First-principles data

Pd3TaTeSe7 [Pm] | rVV10 | average distance from the Pd site to its 6 nearest neighbors: 2.629 Å